Calculated properties

| Crystal | Symmetry | Method | N-type doping limit below the conduction-band bottom [eV] | P-type doping limit above the valence-band top [eV] |
|---|---|---|---|---|
| Li2SrSnTe4 | I-42m, no. 121 | the study of doping limits (r²SCAN, against HSE06's band edges) | 0.143 | -0.02 |